Formula	Method	Remark	Result
GeAsSe(001) (Pnna) contacted by Pd4S(001) (P-421c)	r2SCAN+rVV10 with HSE06 band edges	this method failed a lab check: a barrier's change between two metals on one substrate	Schottky barrier Φn 0.93 eV; Schottky barrier Φp 1.35 eV
junction between Al0.0625Ga0.9375P0.8125Sb0.1875 and Ge, coherently strained to (110)-oriented GaAs	HSE06 + SOC	this method failed a lab check: barrier for electrons	conduction band offset (Ge relative to Al0.0625Ga0.9375P0.8125Sb0.1875) -0.235 eV